Simulation summary

cleavage of the bond between Al and CH3CH(CH2)CH3 in CpAl(CH3CH(CH2)CH3)2* yielding CpAl(CH3CH(CH2)CH3)* + CH3CH(CH2)CH3* on the Al/Ni-terminated NiAl(110) slab; harmonic transition-state theory on RPBE//rev-vdW-DF2 (remark: the saddle has no imaginary mode on a rigid slab; the reactant is unbound in this method, so this means little); log10 of the rate constant of the forward reaction in s⁻¹ at 200 °C 10.2; log10 of the rate constant of the forward reaction in s⁻¹ at 300 °C 10.5; log10 of the rate constant of the forward reaction in s⁻¹ at 400 °C 10.8